Simulation summary

PBEsol run on GaN: GaN with 2 N and 2 H added, in charge state +2, structure 164a70 finished: energy difference ΔE with respect to the starting configuration = -3.46 eV
PBEsol run on Si: silicon with 3 B added and 2 Si removed, in charge state −1, structure 9ba1fc finished: energy difference ΔE with respect to the starting configuration = -1.05 eV